Computed values

Mo(100) + 2.5 Cl/nm² (adsorbed on the bare surface), reaction 1/2 Cl2(g) → Cl(surface), surface area of 0.79 nm² per cell | RPBE//r2SCAN+rVV10 (remark: r2SCAN+rVV10 missed its lab check; r2SCAN+rVV10's magnetism here may be an artefact) | average reaction energy from zero to this coverage -2.87 eV | avg. reaction energy, initial coverage 1.3 nm⁻², final coverage as stated -2.88 eV
clean tungsten (110) surface, reaction SiH2I2 → SiHI* + H* + I* (in which further bonds part too), cell footprint 1.13 nm², gas pressure set to 10 Pa | transition-state theory on r2SCAN+rVV10 (remark: this method missed its lab check on sticking probabilities; a lower, reacted state exists; an upper limit; no saddle was found) | log10 of the reaction probability at 250 °C 0.0
methyl-terminated amorphous SiO$_{2}$ with residual OH (2.8 Si-CH$_{3}$ and 1.4 OH per nm²), a model of SiOCH, reaction nPrCOOH → C4H7O2* + H* (by O-H scission, opening one of the surface's Si-O bonds; nPrCOOH = butanoic acid), cell footprint 1.45 nm², gas pressure set to 10 Pa | transition-state theory on r2SCAN+rVV10 (remark: this method missed its lab check on sticking probabilities; one patch of a glass that a learned potential made; the product can fall back, so it assumes a further step that takes 1 s; the slab may have a lower form; with estimated vibrations) | log10 of the site-normalized net reaction rate in s⁻¹ at 150 °C, with competing channels neglected -14.2 | log10 of the site-normalized net reaction rate in s⁻¹ at 250 °C, with competing channels neglected -14.3 | log10 of the site-normalized net reaction rate in s⁻¹ at 350 °C, with competing channels neglected -14.4 | log10 of the site-normalized net reaction rate in s⁻¹ at 450 °C, with competing channels neglected -14.4
cluster of 4 Ir atoms on Ti(0001), most stable of the structures adsorbed flat | PBEsol (remark: includes a change of the slab's own moment; the program warned about an electronic state; the slab's magnetism may be an artefact) | r$_{min}$(Ir-Ir) within the cluster 2.64 Å | shortest bond length to surface Ti 2.31 Å | m$_{s}$ of the cluster (Hirshfeld, net) 0.0 μ_B | cluster adhesion energy referenced to the unrelaxed gas-phase cluster in its supported shape (positive means bound) 26.82 eV
SiHI* -> SiH* + I* on IrSi(011) with Si termination, in the b < a < c setting | rev-vdW-DF2 (remark: this method missed its lab check) | energy barrier for the surface reaction from the adsorbed initial state 0.41 eV
amorphous InGaZnO4 (cooled at 3 K/ps), In atom (bonded to 4 O and 1 H; to 5 O without the defect; 2.05 Å from the defect) at an O vacancy holding one H (charge +1; as H on metal; the missing O was bonded to 2 In and 1 Zn; nearest metals Zn at 1.8 Å, In at 2.1 Å, In at 2.1 Å, Ga at 3.3 Å and Zn at 3.5 Å) | r2SCAN (remark: such values missed their lab check, which had only other elements; a learned potential made the glass) | ¹¹⁵In quadrupolar coupling constant C_Q -171 MHz | quadrupole asymmetry parameter η 0.26
the gas-phase reaction CH3CHCCCH2 → CH2CHCCCH2 + H | rev-vdW-DF2//PBE0-D3(BJ) | Δ$_{r}$H(298 K) 325.0 kJ mol⁻¹
perovskite SrTiO3 with 3 Ba for Sr in 4 formula units, lowest arrangement found, stress-free, space group Pm, pseudocubic axes a ≤ b ≤ c, single domain at 0 K and fixed strain | r2SCAN+rVV10 with PBEsol's Born charges and ε∞ (remark: this method missed its lab check; a lower form of the perovskite cell exists; seems to include a switch that may be irreversible; the cell is polar, so this may be a frozen ferroelectric's response; omits the quantum motion that keeps real SrTiO3 non-polar) | effective dielectric constant along the a axis over a ±1 MV/cm field range 268 | field-induced polarization along a at 1 MV/cm (stiffer sense) 5.30 μC cm⁻² | dielectric energy density under 1 MV/cm applied in the less polarizable sense along a 2.48 J/cm³ | electric-field-induced polarisation at 1 MV/cm along the softer of the ±a directions 41.91 μC cm⁻² | capacitive energy density at an a-axis electric field of 1 MV/cm with the softer polarity 4.10 J/cm³
amorphous indium gallium oxide with an atomic In:Ga ratio of 1:2, O atom (bonded to 1 In and 2 Ga; 3.57 Å from the defect) at interstitial H (charge -1; as a hydroxyl; nearest metals Ga at 2.3 Å, Ga at 2.6 Å, Ga at 2.7 Å, In at 2.8 Å and Ga at 3.1 Å) | r2SCAN (remark: not checked against measurements; a learned potential made the glass; metals trap two of the electrons, and in HSE06 such forms are almost never as stable as charge +1; includes a lasting rearrangement of the glass; without the cell's charged background, about 0.2 eV higher per unit of positive charge; with the core hole its sign may differ) | O 1s binding energy shift in the initial-state approximation, relative to the O mean in the pristine film -0.49 eV | ΔE$_{B}$(O 1s, initial state) with respect to the same site in the defect-free cell -0.38 eV
TaN(100) (cubic, clean, distorted), O atom (bonded to H and C, and to Ta of the surface; donating an H bond to O) of intact adsorbed hexafluoroacetylacetone (enol), coverage = 0.65/nm2 | PBEsol ΔSCF on r2SCAN+rVV10 geometries (remark: its lab check passed, but had no case like this; the thin slab distorts; the surface is metastable, as it has a lower form; the slab is probably too thin, so it may be 0.4 eV off) | E$_{B}$(O 1s) (E$_{F}$ = 0, calibrated to one experimental line) 533.71 eV
reaction TiCl$_{2}$(NH$_{2}$)$_{2}$(g) + e⁻ → TiCl(NH$_{2}$)$_{2}$⁺(g) + Cl⁻(g) + e⁻ | ωB97M-V//ωB97X-D3(BJ) (remark: not checked against measurements) | minimum energy thermochemically required for the reaction at 0 K 7.85 eV
gas-phase reaction Al(CH3)3 + SiCl(OSiH3)3 → Al(CH3)2Cl + Si(CH3)(OSiH3)3, second reactant: a molecular model of a chloride; surface modeled: silica | ωB97X-D3(BJ) | ΔS$_{r}$(T = 298 K, P = 1 bar) -22.4 J/(mol K) | ZPE correction to ΔH$_{rxn}$ 6.0 kJ mol⁻¹
[Mn(OH)$_{3}$(H$_{2}$O)$_{3}$] in water, six-coordinate octahedral, quintet spin state | B3LYP-D4/C-PCM with no outer waters | shortest manganese–hydroxide bond length 1.875 Å | longest Mn–O(hydroxide) bond length 1.882 Å | distance from Mn to the nearest coordinated water oxygen 2.109 Å | d$_{max}$(Mn–OH2) 2.381 Å
amorphous indium gallium oxide with an atomic In:Ga ratio of 1:5, Ga atom (bonded to 4 O; 3.43 Å from the defect) at an O vacancy holding two H (charge 0; as two H on metals; the missing O was bonded to 3 Ga; nearest metals Ga at 2.0 Å, Ga at 2.0 Å, Ga at 2.5 Å, Ga at 3.2 Å and Ga at 3.6 Å) | r2SCAN (remark: such values missed their lab check; a learned potential made the glass; the sign means little, as η is near 1) | gallium-71 quadrupolar coupling C_Q 6.9 MHz | quadrupole asymmetry parameter η 0.94
the reaction cyclo[CCHCHCHCH]* → cyclo[CCCHCHCH]* + H* on Si-terminated TaSi2(10-12) | harmonic transition-state theory on r2SCAN+rVV10//rev-vdW-DF2 (remark: the same calculation in rev-vdW-DF2 missed its lab check on barriers) | log10 of the rate constant of the forward reaction in s⁻¹ at 200 °C 4.0 | log10 of the rate constant of the forward reaction in s⁻¹ at 300 °C 5.7 | log10 of the rate constant of the forward reaction in s⁻¹ at 400 °C 6.8
Cu_2/TaC(100) (clean surface), minimum-energy configuration found, non-reacted with the surface | RPBE (remark: the same calculation in r2SCAN+rVV10 missed its lab check) | −E$_{form}$ per atom of the adsorbed cluster, relative to isolated adatoms (positive = stable) 0.43 eV | dissociation energy for loss of one atom as an isolated adatom 0.87 eV | energy per atom relative to the bulk metal 0.85 eV | mean adsorption energy per atom relative to free atoms (positive = exothermic) 2.19 eV